Computed values

compound & case & theory & remark & result \\
\hline
amorphous multicomponent oxide with In, Ga and Zn cations in a mole ratio of 1:3:2 & Ga atom (bonded to 4 O; to 5 O without the defect; 2.17 Å from the defect) at an O vacancy (charge +2; the missing O was bonded to 1 In and 3 Ga; nearest metals Ga at 2.2 Å, In at 2.3 Å, Ga at 2.5 Å, Ga at 2.6 Å and Ga at 3.0 Å) & HSE06 on r²SCAN geometries & such values missed their lab check; a learned potential made the glass & nuclear quadrupole coupling constant C_Q of ⁷¹Ga -14.1 MHz \\
low-density amorphous structure of InGaZnO$_4$ at 5.24 grams per cubic centimetre & Ga atom (bonded to 4 O; 3.67 Å from the defect) at an O vacancy (charge +2; the missing O was bonded to 1 In and 2 Ga; nearest metals Ga at 1.9 Å, Ga at 2.0 Å, In at 2.6 Å, In at 3.0 Å and Zn at 3.5 Å) & r2SCAN & such values missed their lab check; a learned potential made the glass & nuclear quadrupole coupling constant C_Q of ⁷¹Ga -9.4 MHz; asymmetry parameter η of the electric field gradient tensor 0.69 \\
amorphous multicomponent oxide with In, Ga and Zn cations in a mole ratio of 1:4:1 & Ga atom (bonded to 5 O; 3.43 Å from the defect) at an O vacancy holding two H (charge +2; as one H on metal and a hydroxyl; the missing O was bonded to 1 In and 2 Ga; nearest metals Ga at 1.6 Å, Ga at 2.0 Å, In at 2.6 Å, Ga at 3.2 Å and Ga at 3.3 Å) & HSE06 on r²SCAN geometries & such values missed their lab check; a learned potential made the glass; the sign means little, as η is near 1 & nuclear quadrupole coupling constant C_Q of ⁷¹Ga -16.3 MHz \\
amorphous In-Ga mixed oxide with a molar In-to-Ga ratio of 1:5 & Ga atom (bonded to 4 O; 3.35 Å from the defect) at an O vacancy holding two H (charge 0; as two H on metals; the missing O was bonded to 1 In and 3 Ga; nearest metals Ga at 2.1 Å, Ga at 2.1 Å, In at 2.3 Å, Ga at 2.8 Å and In at 3.5 Å) & HSE06 on r²SCAN geometries & such values missed their lab check; a learned potential made the glass & nuclear quadrupole coupling constant C_Q of ⁷¹Ga 21.9 MHz \\
amorphous Ga-Zn mixed oxide with a molar Ga-to-Zn ratio of 2:1 & Ga atom (bonded to 4 O; 2.81 Å from the defect) at an O vacancy holding two H (charge +2; as one H on metal and a hydroxyl; the missing O was bonded to 3 Ga; nearest metals Ga at 1.6 Å, Ga at 2.0 Å, Ga at 2.3 Å, Zn at 3.1 Å and Ga at 3.2 Å) & r2SCAN & such values missed their lab check; a learned potential made the glass & nuclear quadrupole coupling constant C_Q of ⁷¹Ga -20.0 MHz; asymmetry parameter η of the electric field gradient tensor 0.66 \\
amorphous Ga$_2$O$_3$ & Ga atom (bonded to 4 O at 1.85 to 1.88 Å), quenched structure 2, no defects & LAK on r²SCAN geometries & such values missed their lab check; a learned potential made the glass & nuclear quadrupole coupling constant C_Q of ⁷¹Ga -11.4 MHz \\
amorphous In-Ga-Zn oxide (In:Ga:Zn = 2:2:1) & Ga atom (bonded to 5 O; 3.63 Å from the defect) at interstitial H (charge -1; as H on metal; nearest metals Ga at 1.7 Å, Zn at 1.7 Å, In at 3.0 Å, Ga at 3.0 Å and In at 3.2 Å) & LAK on r²SCAN geometries & such values missed their lab check; a learned potential made the glass; usually not the lowest form at this charge; includes a lasting rearrangement of the glass & nuclear quadrupole coupling constant C_Q of ⁷¹Ga 16.5 MHz \\
amorphous In-Ga mixed oxide with a molar In-to-Ga ratio of 3:1 & Ga atom (bonded to 4 O; 3.99 Å from the defect) at an O vacancy holding one H (charge +1; as H on metal; the missing O was bonded to 3 In and 1 Ga; nearest metals Ga at 1.7 Å, In at 2.2 Å, In at 2.5 Å, Ga at 3.3 Å and In at 3.4 Å) & r2SCAN & such values missed their lab check; a learned potential made the glass & nuclear quadrupole coupling constant C_Q of ⁷¹Ga 26.1 MHz; asymmetry parameter η of the electric field gradient tensor 0.59 \\
amorphous In-Ga-Zn oxide (In:Ga:Zn = 2:1:3) & Ga atom (bonded to 4 O at 1.82 to 1.85 Å), defect-free, quenched sample 1 & HSE06 on r²SCAN geometries & such values missed their lab check; a learned potential made the glass & nuclear quadrupole coupling constant C_Q of ⁷¹Ga 17.4 MHz \\
amorphous Ga-Zn mixed oxide with a molar Ga-to-Zn ratio of 5:1 & Ga atom (bonded to 4 O; 3.33 Å from the defect) at an O vacancy (charge +2; the missing O was bonded to 3 Ga and 1 Zn; nearest metals Ga at 2.1 Å, Ga at 2.3 Å, Ga at 2.8 Å, Zn at 2.9 Å and Ga at 3.1 Å) & r2SCAN & such values missed their lab check; a learned potential made the glass; includes a lasting rearrangement of the glass & nuclear quadrupole coupling constant C_Q of ⁷¹Ga -13.0 MHz; asymmetry parameter η of the electric field gradient tensor 0.75 \\
amorphous In-Ga-Zn oxide (In:Ga:Zn = 1:1:4) & Ga atom (bonded to 4 O at 1.82 to 1.86 Å), defect-free, quenched sample 3 & HSE06 on r²SCAN geometries & such values missed their lab check; a learned potential made the glass & nuclear quadrupole coupling constant C_Q of ⁷¹Ga 6.6 MHz \\
amorphous In-Ga-Zn oxide (In:Ga:Zn = 2:1:1) & Ga atom (with a share of the trapped electrons; neighbours O at 1.88, 1.92 and 1.99 Å; nearest metal Zn at 2.55 Å; 1.58 Å from the defect) at an O vacancy holding one H (charge -1; as H on metal; the missing O was bonded to 1 Ga and 2 Zn; nearest metals Zn at 1.6 Å, Ga at 1.6 Å, Zn at 2.2 Å, Zn at 2.6 Å and In at 3.3 Å) & LAK on r²SCAN geometries & such values missed their lab check; a learned potential made the glass; the structure isn't a minimum in HSE06; it may ionize in a larger cell; metals trap two of the electrons, and in HSE06 such forms are almost never as stable as charge +1 & nuclear quadrupole coupling constant C_Q of ⁷¹Ga -20.8 MHz; asymmetry parameter η of the electric field gradient tensor 0.77 \\